Computed values

Within vdW-DF-cx, a thin film exposing the (10-10) face of gallium nitride GaN (approximately 11 Å thick, with In on the outermost Ga sites) is found to have an electron affinity of 4.30 eV.